First-principles data

HSE06 hybrid DFT run on P_Si substitution at a Si dangling-bond site with two N and one O neighbours, near the Si2N2O/Si(001) interface, 3.4 Å into the amorphous Si2N2O from interface 2 (remark: one site in one model; this method missed its lab check) finished: A_iso(P-31) at the site of maximum spin density, q = -1 = 229.8 MHz